Task: estimate the PBEsol on HSE06 geometries result for a nitrogen dopant on an oxygen site adjacent to a titanium dopant on a zirconium site in monoclinic zirconium(IV) oxide [P21/c, #14] (charge +2, spin 1/2, on the O site with 3 Zr at a mean 2.09 Å, about C1 symmetry, nucleus: Zr with 7 O at 2.07 to 2.28 Å, 3.12 Å from the atom with the most spin) (remark: not checked against measurements).
Answer: quadrupolar coupling constant of ⁹¹Zr -41.4 MHz